Simulation summary

Task: estimate the HSE12 result for a (100)-oriented BaCo2B2 surface (I4/mmm) (thickness t = 12.6 Å) (remark: doubtful: it includes the strain energy of another functional's geometry).
Answer: E_surf 1.90 J/m^2

Task: estimate the hybrid DFT (HSE06) result for a neutral antimony vacancy (V_Sb) in SrPdSb (I41md) (30-site supercell).
Answer: DOS near EF (about ±0.4 eV) 0.364 states/eV per atom

Experiment gives bulk As2Se3 (phase not stated) a smallest direct gap of 2.2 eV (single crystal, optical absorption and photoconduction).
Q: What does rVV10 give for a 2D slab of As2Se3 (P-3m1) (layer number N = 1)?
A: The theoretical minimum direct band gap is 1.063 eV.

Q: What does DFT (r2SCAN) give for a (001)-oriented orthorhombic perovskite SrNbO3 surface (thickness t = 8.5 Å)?
A: The DOS near EF (about ±0.2 eV) is 0.407 states/eV per atom.